tetragonal titanium vanadium carbide TiVC₂ (space group P4/mmm) | PBE | lattice constant a: 3.004 Å | lattice constant c: 4.223 Å | theoretical density: 5.352 g/cm3 | ⟨d_NN⟩: 2.111 Å